formula	space group	method	mean electron effective mass [m_e]
Ag8GeTe6	#1	r²SCAN+rVV10	0.33
AgScP2Se6	P-31c	r²SCAN+rVV10	2.80